{"formula": "TaNiP", "sg": "Pnma", "xc": "MACE-MPA-0 (machine-learned potential)", "formation energy [eV/atom]": -0.76}
{"formula": "L12 MnNi3", "sg": "Pm-3m", "xc": "RPA@PBEsol", "remark": "doubtful: it includes the strain energy of another functional's geometry", "formation energy [eV/atom]": -0.10}
{"formula": "K₂ScInO₄", "sg": "P3̄m1, trigonal", "case": "1 + 1 superlattice", "xc": "r2SCAN", "formation energy [eV/atom]": -2.45}
{"formula": "Ga₂Se₂S", "sg": "I4₁md, tetragonal", "xc": "r2SCAN", "formation energy [eV/atom]": -0.71}
{"formula": "NiAu₂Zn", "sg": "P4/mmm, tetragonal", "xc": "rSCAN", "remark": "doubtful: it includes the strain energy of another functional's geometry", "formation energy [eV/atom]": -0.13}
{"formula": "ScInTe₂", "sg": "P6̄m2, hexagonal", "case": "2 + 2 superlattice", "xc": "r2SCAN", "formation energy [eV/atom]": -0.94}
{"formula": "Na₄SiGeO₆", "sg": "Cm, monoclinic", "case": "1 + 1 superlattice", "xc": "MACE-MPA-0 (machine-learned potential)", "formation energy [eV/atom]": -2.21}
{"formula": "LaZnAl₂Ge", "sg": "I4mm, tetragonal", "xc": "PET-OMat-S (machine-learned potential)", "formation energy [eV/atom]": -0.45}
{"formula": "TaNb₃Co₂Ni₂", "sg": "I4mm, tetragonal", "case": "1 + 1 superlattice", "xc": "HSE06", "formation energy [eV/atom]": 0.06}
{"formula": "Ca₂Ga₄SnGe", "sg": "Cmmm, orthorhombic", "xc": "vdW-DF2", "formation energy [eV/atom]": -0.28}
{"formula": "Nb₆AlSb", "sg": "F4₁32, cubic", "case": "2 + 2 superlattice", "xc": "SevenNet-0 (machine-learned potential)", "formation energy [eV/atom]": -0.23}
{"formula": "Pu2Ir3Rh3B4", "sg": "P6/mmm", "case": "2 + 2 superlattice", "xc": "PET-OMat-S (machine-learned potential)", "formation energy [eV/atom]": -0.57}